crystal  system  method  remark  result
the aqueous equilibrium [MoO2(O2)(H2O)2] ⇌ [MoO2(O2)(OH)]⁻ + H2O + H⁺  ligand, in any protonation state: peroxide  ωB97M-V/SMD//B3LYP-D4 with 12 explicit outer waters  this method missed its lab check; the method's mean absolute error on like measurements is 1.6 log units  acidity constant pK_a at 25 °C 2.3; standard Gibbs free energy of reaction at 25 °C 13.0 kJ mol⁻¹
the aqueous equilibrium [Ru(C2H3N3)(H2O)5]³⁺ ⇌ [Ru(C2H3N3)(OH)(H2O)4]²⁺ + H⁺  ligand, in any protonation state: 1,2,4-triazole  PBE0-D3(BJ)/SMD//B3LYP-D4 with no outer waters and a literature proton hydration energy  the same calculation in ωB97M-V/SMD missed its lab check; the method's mean absolute error on like measurements is 4.1 log units  acidity constant pK_a at 25 °C -4.8
aqueous deprotonation reaction [Ru(C$_6$H$_4$O$_2$)(H$_2$O)$_4$]⁺ → [Ru(C$_6$H$_4$O$_2$)(OH)(H$_2$O)$_3$] + H⁺  ligand, in any protonation state: catecholate  r²SCAN-D4/SMD//B3LYP-D4 with 12 explicit outer waters  the same calculation in ωB97M-V/SMD missed its lab check; the method's mean absolute error on like measurements is 2.6 log units  acidity constant pK_a at 25 °C 3.2
[Ru(NH$_2$OH)(H$_2$O)$_5$]³⁺(aq) ⇌ [Ru(NH$_2$OH)(OH)(H$_2$O)$_4$]²⁺(aq) + H⁺(aq)  ligand, in any protonation state: hydroxylamine  ωB97M-V/SMD//B3LYP-D4 with no outer waters and a literature proton hydration energy  this method missed its lab check; the method's mean absolute error on like measurements is 4.1 log units  acidity constant pK_a at 25 °C -6.4; standard Gibbs free energy of reaction at 25 °C -36.6 kJ mol⁻¹
the aqueous equilibrium [Cu(C2H7NO)(H2O)]⁺ ⇌ [Cu(C2H7NO)(OH)] + H⁺  ligand, in any protonation state: ethanolamine  ωB97M-V/SMD//B3LYP-D4 with 12 explicit outer waters  this method missed its lab check; the method's mean absolute error on like measurements is 1.6 log units  acidity constant pK_a at 25 °C 6.3; standard Gibbs free energy of reaction at 25 °C 35.7 kJ mol⁻¹
aqueous protolytic equilibrium [Co(C$_2$H$_7$NO)(H$_2$O)$_4$]²⁺ ⇄ [Co(C$_2$H$_7$NO)(OH)(H$_2$O)$_3$]⁺ + H⁺  ligand, in any protonation state: ethanolamine  r²SCAN-D4/SMD//B3LYP-D4 with no outer waters and a literature proton hydration energy  the same calculation in ωB97M-V/SMD missed its lab check; the method's mean absolute error on like measurements is 4.0 log units  acidity constant pK_a at 25 °C 8.8
the aqueous equilibrium [MoO2(OH)(H2O)3]⁺ ⇌ [MoO2(OH)2(H2O)] + H2O + H⁺  -  r²SCAN-D4/SMD//B3LYP-D4 with no outer waters and a literature proton hydration energy  the same calculation in ωB97M-V/SMD missed its lab check; the method's mean absolute error on like measurements is 4.0 log units  acidity constant pK_a at 25 °C -5.8
the aqueous equilibrium [Co(NH3)3(H2O)3]³⁺ ⇌ [Co(NH3)3(OH)(H2O)2]²⁺ + H⁺  -  ωB97M-V/C-PCM//B3LYP-D4 with no outer waters and a literature proton hydration energy  the same calculation in ωB97M-V/SMD missed its lab check; a species may have a lower form  acidity constant pK_a at 25 °C -6.6